formula	symmetry	system	functional	remark	result	measured
scandium aluminate (ScAlO3)	R3c	In substituting for Al, substituted fraction x = 1/8	GGA-PBE	doubtful: it includes the strain energy of another functional's geometry	energy of substitution 4.4 eV	-
(001)-oriented rutile tin dioxide surface	P4_2/mnm	8.0 Å thin film	WC	-	EA 6.1 eV	SnO2 (P42/mnm): electron affinity = 4.9 eV
ordered Mg0.5Cd0.5Cu2SiSe4	Pm	-	GGA-PBEsol	-	average distance from Mg to its 4 nearest neighbors 2.594 Å; average distance from Cd to its 4 nearest neighbors 2.646 Å	-
CuNi3	Pm-3m	-	WC	-	maximum site-projected spin moment 0.521 μB	-
(110)-oriented ordered Hf0.5Ti0.5O2 surface	I4_1md	9.4 Å thin film	MACE-MPA-0 (machine-learned potential)	-	surface energy σ 0.8 J/m^2	-
calcium oxide (CaO)	-	(001) surface, 11.9 Å thin film	HSE06@PBE	-	IP 5.3 eV	-
ordered AlSe0.5S0.5	-	P substituting for Se in a sheet, substituted fraction x = 1/9	GGA-PBE	-	energy of substitution 1.8 eV	-
Ta3Ge2Si4	C2	neutral Ge antisite on the Ta site (10-fold site), calculated in a cell of 27 atoms	GGA-PBE	-	density of states N(E) averaged over approximately EF ± 0.4 eV 0.326 states/eV per atom	-
Nb2W2S5Se3	P3m1	neutral Se vacancy (site 1 of 3), 36-atom cell, from the pure elements	PET-MAD-S 1.6 (machine-learned potential)	doubtful: it includes the strain energy of another functional's geometry	formation energy 2.3 eV	-
RuCoNi2Si8	P4/mmm	Al substituting for Ni, substituted fraction x = 1/4	r²SCAN	-	density of states N(E) averaged over approximately EF ± 0.4 eV 0.233 states/eV per atom	-
(010)-oriented TaNbCN surface	Cm	7.5 Å thin film	GGA-PBE	-	calculated bandgap energy 0.0 eV	-
ordered Mg0.5Zn0.5O	-	film, in (010) orientation,, thickness ≈ 11 Å, indexed as {10-10} in the underlying hexagonal cell, Cd substituted for the outermost Mg	PW91	-	IP 5.1 eV	-
ordered PbTe0.75S0.25	Pm-3m	-	DFT-LDA	-	E_form -0.4 eV atom⁻¹	-
Ge	P43212	(001) surface, 5.3 Å film, hydrogen-capped	DFT-LDA	-	calculated minimum direct band gap 2.084 eV	-
(010)-oriented ordered NiGe0.5Si0.5 surface	Pmc2_1	11.3 Å thin film	r²SCAN	doubtful: it includes the strain energy of another functional's geometry	surface energy σ 2.2 J/m^2	-
InYSc2N4	Pmm2	neutral vacant N site (site 2 of 4), 32-atom supercell, referenced to the pure elements	GGA-PBE	-	formation energy 2.0 eV	-
MnHgTe2	R3m	-	PET-OMat-S (machine-learned potential)	not the ground state	second-order elastic constant C44 11.09 GPa; isotropic Poisson ratio (VRH) 0.341; longitudinal wave velocity of the polycrystalline aggregate 2.883 km s⁻¹; transverse sound velocity vt of the polycrystalline aggregate 1.417 km s⁻¹; ΘD (elastic) 146.0 K	-
PtPdSe2S2	-	sheet	GGA-PBE	doubtful	IP 5.7 eV	-
indium arsenide (InAs)	-	film, in (110) orientation,, approximately 9 Å thick, with N on the outermost As sites	PBE+D3(BJ)	-	EA 4.6 eV	-
AgBa3N	P6_3/mmc	-	GGA-PBEsol	-	theoretical density 5.460 g/cm3; ⟨dNN⟩ 2.866 Å; lattice constant a 7.589 Å; unit cell dimension c 6.510 Å; average distance from Ag to its 12 nearest neighbors 3.894 Å	-
Ba2ZrSnO6	P4/mmm	neutral vacant O site (next to 2 Sn), 30-atom supercell, referenced to the pure elements	AM05	doubtful: it includes the strain energy of another functional's geometry	formation energy 4.1 eV	-
B2 FeRh	Pm-3m	(110) surface, 6.4 Å film	PET-OMat-S (machine-learned potential)	-	surface energy σ 1.9 J/m^2	-
(110)-oriented L10 NiPt surface	P4/mmm	13.3 Å thin film	PET-OMat-S (machine-learned potential)	-	surface energy σ 2.1 J/m^2	-
ordered Cd0.2Zn0.8S0.8Te0.2	Cm	neutral Te antisite on the S site (site 4 of 4), 30-atom supercell, referenced to the pure elements	GGA-PBE	-	formation energy 0.7 eV	-
CdHgZnTe3	Cm	-	GGA-PBE	-	K0 37 GPa	-
(100)-oriented HgGeSe2 surface	Pmn2_1	5.9 Å thin film	GGA-PBE	-	IP 5.2 eV	-
BiSbS3	Cm	sheet, 1 layer	vdW-DF-cx	doubtful	EA 5.0 eV	-
In3GaSe3S	P3m1	Si substituting for Ga, 1 in 4	DFT-LDA	doubtful: it includes the strain energy of another functional's geometry	energy of substitution 1.5 eV	-
TaSnS2Se2	Pm	sheet, 2 layers	r²SCAN+SOC	-	density of states N(E) averaged over approximately EF ± 0.2 eV 0.391 states/eV per atom	-
(10-10)-oriented CaMgS2 surface	R-3m	5.6 Å thin film	GGA-PBE	-	EA 2.6 eV	-
PdZnAl4	I422	-	GGA-PBE	without LO-TO splitting	ω_max(Γ) 323 cm^-1	-
CoCu	P-6m2	-	GGA-PBE	-	lattice constant a 2.494 Å; unit cell dimension c 4.264 Å; theoretical density 8.857 g/cm3; ⟨dNN⟩ 2.494 Å; minimum interatomic distance 2.494 Å	-